Calculated properties

[PBEsol+SOC] HfNi4Zn2Ge (P4/mmm): calculated bandgap energy = 0.0 eV